Computed values

When gaseous SnMe3(OAc) (name: (acetato)trimethyltin) is calculated with binary-encounter-Bethe (BEB) theory on G0W0 levels//ωB97X-D3(BJ) (remark: not checked against measurements), the total electron-impact ionization cross section at 12 eV is 0.631 Å², the total electron-impact ionization cross section at 15 eV is 2.44 Å², the total electron-impact ionization cross section at 20 eV is 7.35 Å², the total electron-impact ionization cross section at 30 eV is 14.4 Å², the total electron-impact ionization cross section at 50 eV is 20.2 Å² and the total electron-impact ionization cross section at 70 eV is 21.5 Å². When the reaction OH(surface) + HF(g) → F(surface) + H2O(g) on restructured, hydroxylated tetragonal-phase SrTiO₃(001) slab, SrO-terminated, with OH bridging pairs of Sr and lattice OH, 5.0 OH per square nanometre swapped for F (1.21 nm² cell) is calculated with HSE06//r²SCAN+rVV10 (remark: not checked against measurements), the mean reaction energy (from zero up to this coverage) is -0.69 eV and the mean reaction energy (from 3.3 per nm² up to this coverage) is -0.50 eV. When the reaction MoCp2* → Mo(cyclo[CCHCHCHCH])(Cp)* + H* on Si-terminated Mo3Si(110) is calculated with harmonic transition-state theory on r²SCAN+rVV10//rev-vdW-DF2 (remark: the same calculation in rev-vdW-DF2 missed its lab check on barriers; an adsorbate's ring lies on the surface, and has nearly left its metal), the log10 of the forward rate constant in s⁻¹ (200 °C) is 9.7, the log10 of the forward rate constant in s⁻¹ (300 °C) is 10.4 and the log10 of the forward rate constant in s⁻¹ (400 °C) is 10.9. We ran HSE06 on Mg on Si's site next to Mg on Si's site in 4H-SiC (P63mc) (4H polytype, charge -1, spin 3/2, on the hexagonal site of Si and the quasi-cubic site of Si, about C1 symmetry, nucleus: Mg with 4 C at 2.05 to 2.17 Å, part of the defect, 2.07 Å from the atom with the most spin) (remark: the isotropic part lacks core polarization) and found that its isotropic ²⁵Mg hyperfine coupling a is 2.28 MHz and its axial ²⁵Mg hyperfine coupling b (A∥ = a + 2b) is 1.03 MHz. When an O atom (neighbours Zn at 1.94 Å (which has 4 O), Zn at 2.03 Å (4 O), In at 2.10 Å (6 O), Zn at 2.13 Å (4 O)) in non-crystalline In–Ga–Zn oxide with [In]:[Ga]:[Zn] = 2:1:3 (defect-free, quenched sample 2, 1 eV broadening, energy scale calibrated to ZnO's measured peak) is calculated with LAK with a full core hole on r²SCAN geometries (remark: such values missed their lab check; a learned potential made the glass), the onset of the O K-edge absorption (where the cross-section reaches 0.25 Mb) is 531.83 eV, the centroid of the O K-edge absorption (over 528 to 548 eV) is 538.27 eV, the peak energy of the O K-edge absorption (1st of 2 peaks) is 535.0 eV and the peak energy of the O K-edge absorption (2nd of 2 peaks) is 542.6 eV. When a surface Ru atom (bonded to 9 Ru, and to 2 C of the adsorbate; 0.1 Å above the adsorbate-free surface's top heavy atom) beside intact adsorbed Mo(C6H6)2 on bare Ru(0001) (coverage 0.99 per nm²) is calculated with r²SCAN on r²SCAN+rVV10 geometries (remark: partly dissociated, with a bond stretched by over 18%; at best metastable, as a reacted form is lower), the Bader charge of Ru (ground state) is 0.09 e and the Bader charge of Ru (with the core hole, counting its charge) is -0.21 e. We ran CCSD(T)//ωB97X-D3(BJ) on the vapor-phase conversion of IrCl(CO)₂ into Ir(C₂H₅)ClI(CO)₂ via CH₃CH₂I oxidative addition (remark: the same calculation in ωB97M-V missed its lab check on transition metals' reaction enthalpies) and found that its reaction enthalpy at 298 K is -122.9 kJ/mol. When Pca2₁ ZrO₂ with Sr on 3.12% and Nb on 6.25% of the cation sites (stress-free, one quasi-random Zr29Nb2SrO64 cell) is calculated with HSE06, the mean static permittivity (at fixed strain) is 26.5, the static permittivity along the long axis a (at fixed strain) is 22.1, the static permittivity along b (at fixed strain) is 29.1 and the static permittivity along the polar axis c (at fixed strain) is 28.2.